Calculated properties

## Mg5CdS6 (C2/m)
the RPA on the rivals' mixture (on r2SCAN's orbitals) results
energy above the rivals' mixture by the RPA: 26 meV per atom

## monoclinic ordered Mg₀.₂₅Zn₀.₇₅O (Cm)
DFT (r2SCAN) results
energy of formation: -1.95 eV/atom

## HfPd5 (Cmmm), (131) surface
r2SCAN+rVV10 results
surface energy: 2.01 J/m2

## CoGa7Al24N32 (Cm), (100) surface
DFT (r2SCAN) results
surface energy: 2.27 J/m2

## tetragonal Sn₃InTe₄(210) surface (P4/mmm)
r2SCAN+rVV10 results
surface energy: 0.38 J/m2

## tetragonal ThAsTe (P4/nmm)
r2SCAN+rVV10 results
shear modulus: 39 GPa
Young's modulus: 101 GPa

## scheelite scandium vanadate(114) surface
DFT (r2SCAN) results
surface energy: 0.93 J/m2

## HfTa3Ga2 (P4/mmm)
DFT (r2SCAN) results
net moment: 0.00 μB/atom